With HSE06 hybrid DFT, we obtain for MoTlOCl₄ (C2) (+1.5% equibiaxial strain in (100)) a magnetization M of 0.14 Bohr magnetons per atom. Calculations on Mn₅Ge (P3̄m1) with WC yield a magnetization M of 2.55 Bohr magnetons per atom. With mBEEF, we obtain for alpha-Sr2VO4 (I4/mmm) (+2.4% biaxial strain in the (100) plane, other dimensions held) a magnetization M of 0.14 Bohr magnetons per atom. Calculations on MgMnCo₄Au₂N₂ (I4/mmm) with AM05 yield a magnetization M of 0.74 Bohr magnetons per atom. With DFT (PBEsol), we obtain for CoFe₇ (Fm3̄m) (remark: doubtful) a magnetization M of 0.31 Bohr magnetons per atom. With WC, we obtain for Ti₆Zn₄AlCd (C2/m) (remark: doubtful) a magnetization M of 0.12 Bohr magnetons per atom. With DFT-LDA, we obtain for AgMn₂GaTe₄ (I4̄2m) a magnetization M of 0.00 Bohr magnetons per atom. Calculations on Ba₂SrMn₂O₈ (R3̄m) (-1.5% equibiaxial strain in (0001)) with HSE06 hybrid DFT yield a magnetization M of 0.31 Bohr magnetons per atom.